Computed values

Compound; Symmetry; Functional; Computed band gap with spin-orbit coupling [eV]; Density [g/cm³]; Energy above competing phases [meV/atom]
CdPb23O24; Amm2; HSE06+D3; 1.78; 9.56; 21